DFT results

- La5YTe6 (space group C2/m, monoclinic): r2SCAN+rVV10 average Bader volume of La 24.8 Å^3, average Bader volume of Y 17.6 Å^3, average Bader volume of Te 42.2 Å^3
- Mg2Pt2In (space group P4/mbm, tetragonal): r²SCAN abs. cross section per particle volume (small sphere in water, 400–700 nm) 16 μm²/μm³, abs. cross section per particle volume (small sphere in water, 700–1350 nm) 2.7 μm²/μm³